DFT results

crystal, space group, system, method, volume [Å³/atom]
cubic Mg2GeSe4, "Fd-3m, cubic", +0.75% biaxial strain in the (001) plane, PET-OMat-S (machine-learned potential), 24